Computed values

compound  space group  case  functional  remark  highest optical phonon frequency at Γ [cm-1]
ZrAl₂  P6/mmm, No. 191  -  r²SCAN  without LO-TO splitting  413
AgInGa₄S₄Se₄  P-42m, No. 111  -  HSE  without LO-TO splitting  356
alpha-PbO  -  +1.5% biaxial strain parallel to (110)  r2SCAN+rVV10  without LO-TO splitting  422
Ag₂TeBr₆  R-3, No. 148  -  r2SCAN+D3(BJ)  without LO-TO splitting  180
TiNiCuAl  F-43m, No. 216  +0.5% biaxial strain parallel to (001)  HSE  without LO-TO splitting  313
Ca2SeTe  P-6m2  -  PBE0+SOC  without LO-TO splitting  217
Sr₂Zn₃CdO₆  C2, No. 5  at the lattice parameters of Ba₂Zn₃CdO₆  SevenNet-l3i5 (machine-learned potential)  without LO-TO splitting  543
BeZnGe2As4  I-4  -0.5% uniaxial strain along [110]  HSE  without LO-TO splitting  519
Tl3Ga3SeS2Te3  P1  at 3 GPa  PET-OMAD-S+D3(BJ) (machine-learned potential)  without LO-TO splitting  323
HfNbC2  Pmmn  -  GGA-PBEsol  without LO-TO splitting  650
Cs₂AgIrCl₆  P-3m1, No. 164  -  GGA-PBEsol  without LO-TO splitting  313
Bi₂VSbO₈  I-4, No. 82  at 10 GPa  r²SCAN  without LO-TO splitting  812
Pb₂S₃  R-3m, No. 166  at the lattice parameters of Sn₂S₃  LDA  without LO-TO splitting  257
BaPdGa₃  I4mm, No. 107  -  GGA-PBEsol  without LO-TO splitting  183
Pd₅PtAg₂  P2/m, No. 10  -  EAM (force field)  without LO-TO splitting  212
YAg₂Al₃  P6/mmm, No. 191  -  HSE  without LO-TO splitting  418